Simulation summary

Compound  Space group  System  Theory  Remark  Result
tetragonal BaCe2ZnS5  I4/mcm  -  r²SCAN0  -  calculated energy gap between occupied and unoccupied states 2.555 eV; maximum atom-resolved spin moment 0.976 μ_B
MgZn4S3Te2  Cm  neutral Te vacancy (next to 3 Mg and 1 Zn), 30-atom cell  DFT-HSE06  -  calculated widest DOS gap near the Fermi level EF 0.906 eV; calculated energy gap between occupied and unoccupied states 0.906 eV
RaSr3S4  Cmmm  neutral Ra vacancy, 32-atom cell  r²SCAN0  -  calculated widest DOS gap near the Fermi level EF 3.271 eV; calculated energy gap between occupied and unoccupied states 0.713 eV; total magnetization of the cell 2 μ_B; maximum atom-resolved spin moment 0.405 μ_B
tetragonal Ba2Au3InGa4  P-4m2  -  DFT (LDA)  -  N(E) within ~0.4 eV of EF 0.502 states/eV per atom
In3AlAs4  I-42m  neutral In vacancy (site 1 of 2), 40-atom cell, from the pure elements  SevenNet-l3i5+D3(BJ) (machine-learned potential)  -  E_f 1.71 eV
Cu3VS2Te2  Cmm2  neutral V-on-Te antisite, 32-atom cell  TM  -  total magnetization of the cell 5 μ_B; maximum atom-resolved spin moment 2.915 μ_B
ZrS2Br2  -  Cl substituting for Br in a sheet, 3.57% Cl  DFT-r2SCAN  doubtful: the result may have an error that comes from the set-up or the analysis  E_vac − E_CBM 4.56 eV
tetragonal ZrSiS  P4/nmm  Sb-on-Si substitution, substitution level 1/8  SCAN  -  calculated energy gap between occupied and unoccupied states 0.000 eV